Calculated properties

crystal & case & functional & remark & result \\
\hline
the gas-phase dissociation GaH(OMe) → Ga(OMe) + H & - & PBE0-D3(BJ)//ωB97X-D3(BJ) & not checked against measurements & bond dissociation energy at 0 K 1.04 eV \\
acid attack by aqueous H$_{3}$O⁺ on SiF$_{3}$-OH that hydrolyzes its Si-O bond & associative pathway, 3 additional explicit waters, etchant concentration 1 mol/L & ωB97M-V/C-PCM//B3LYP-D4 & this method missed its lab check; probably too high, as the hydronium must stay beside the bond & Gibbs energy of the reactant complex relative to the separated reactants (25 °C) 38.6 kJ/mol; Gibbs energy of the first transition state relative to the separated reactants (Si-O forms, 25 °C) 65.3 kJ/mol; Gibbs energy of the first intermediate relative to the separated reactants (adduct, 25 °C) 64.9 kJ/mol; Gibbs energy of the second transition state relative to the separated reactants (2 H transfers, 25 °C) 87.4 kJ/mol; Gibbs energy of the second intermediate relative to the separated reactants (adduct, 25 °C) 64.4 kJ/mol; Gibbs energy of the third transition state relative to the separated reactants (Si-O breaks, 25 °C) 66.3 kJ/mol \\
the gas-phase dissociative electron attachment e⁻ + CCl3I → CCl2I + Cl⁻ & - & ωB97M-V//ωB97X-D3(BJ) & not checked against measurements & thermochemical threshold energy at 0 K -0.69 eV \\
bare Ru(0001) & reaction [C4H9S]* + AlCl3 → Cl* + [C4H9S]AlCl2 at a full inhibitor layer of butanethiol (bound by BuSH → C4H9S* + ½ H2; 5.7 per nm²), 1.57 nm² cell, gas at 10 Pa & transition-state theory on r²SCAN+rVV10 & not checked against measurements; from a constrained structure, not a true saddle; the top may be a constrained point on the way into the layer; with estimated vibrations & Arrhenius activation energy of the reaction from the adsorbed state (250 °C) 1.92 eV; log10 of the prefactor of the reaction from the adsorbed state in s⁻¹ (250 °C) 13.5; log10 of the rate constant of the reaction from the adsorbed state in s⁻¹ (250 °C) -5.0; log10 of the reverse rate constant in s⁻¹ (250 °C) 4.5; log10 of the reaction probability per collision (250 °C) -17.7 \\